DFT results

ordered YAgSe0.25S0.75Te [#6]; B3LYP; calculated band gap: 2.68 eV
GaAlPSb [Cm]; hybrid DFT (HSE06); calculated band gap: 0.96 eV
ordered V2In0.5Ga0.5C [#187]; hybrid DFT (HSE06); calculated band gap: 0.00 eV
Ni4YP2(001) slab [#136], 3.6 Å film; PBEsol+DMFT; calculated band gap: 0.00 eV
Mn2Pt2PdCo4 [#12]; hybrid DFT (HSE06); calculated band gap: 0.00 eV
Pd5Zn4Al [P4/mmm]; DFT (PBEsol); calculated band gap: 0.00 eV
stannite copper zinc tin sulfide; HSEsol; calculated band gap: 1.29 eV
CaC6 [R-3m], (10-10) surface, 6.2 Å film; HSEsol; calculated band gap: 0.00 eV; vs expt.: bulk CaC6 (R-3m): band gap 0 eV (a metal, no gap)